DFT results

compound & symmetry & functional & bulk modulus [GPa] \\
\hline
tetragonal Al$_7$AuLa$_2$ & P4mm, #99 & HISS & 85 \\